With r2SCAN+rVV10, we obtain for TiVO3 (R3c, rhombohedral) (remark: not the ground state) a total magnetic moment per atom of 0.60 μB per atom.
Calculations on FeCo2AlC (P4/mmm, tetragonal) with DFT-LDA yield a total magnetic moment per atom of 0.10 μB per atom.